fluorite-type CoSi2 | r²SCAN | root-mean-square band velocity at EF 7.98 10⁵ m/s
MoAlSi in Fdd2, no. 43 | r²SCAN | root-mean-square band velocity at EF 3.43 10⁵ m/s | plasma frequency along the a axis 3.45 eV | unscreened plasma frequency along b 3.67 eV | c-axis plasma energy ħω_p 2.97 eV
WRe2Rh3 in Pmma | r²SCAN | root-mean-square band velocity at EF 5.79 10⁵ m/s
YCo in Pm-3m, no. 221 | r²SCAN | root-mean-square band velocity at EF 4.44 10⁵ m/s | plasma frequency along the a axis 3.31 eV | unscreened plasma frequency along b 3.31 eV | c-axis plasma energy ħω_p 3.31 eV